Simulation summary

Calculations on the point defect Zn_In in cubic InAs in F4̄3m with DD-RSH-CAM yield a dNN(Zn–As) at q = -1 of 2.49 Å and an off-centre displacement of the Zn atom at charge -1 of 0.03 Å.